Crystal, Symmetry, System, Functional, Remark, Result, measured
carbon, R-3m, [1-100]–[0001] shear strain: +3.6%, rVV10, "doubtful: the k-mesh, or the interpolation on it, may be too coarse; without LO-TO splitting", top zone-centre optical mode 1564 cm-1, "unstrained C (diamond, Fd-3m): highest zone-centre phonon 1332 cm⁻¹ (single crystal, Raman)"
NbCdBr4, C2/m, -, r2SCAN+D3(BJ), -, mass per unit volume 5.363 g cm⁻³; mean nearest-neighbor separation 2.658 angstrom; unit cell dimension a 13.73 angstrom; unit-cell edge length b 3.520 angstrom; unit-cell edge length c 7.495 angstrom; angle between the a and c axes of the conventional cell 116.2 °, -